Simulation summary

## rhombohedral MnO3Sn [#161], under biaxial strain of -1% in the (0001) plane
GGA-PBEsol results
magnetization M: 0.00 μB/atom